DFT results

r2SCAN run on tetragonal yttrium niobate, ε_[001] = +1.5%, uniaxial finished: avg. transverse strain ε_T = -0.267 %
r2SCAN run on 4H-ZnS (P63mc), -2.4% uniaxial strain along [11-20] finished: avg. transverse strain ε_T = 0.686 %